Computed values

Q: What does DFT-r2SCAN give for tetragonal Pt5MgScSi2 (space group P4/mmm, tetragonal)?
A: The Sc 3d contribution to N(E_F) in states per eV per Sc atom is 0.86, the Pt 5d contribution to N(E_F) in states per eV per Pt atom is 0.35 and the Si 3p contribution to N(E_F) in states per eV per Si atom is 0.35.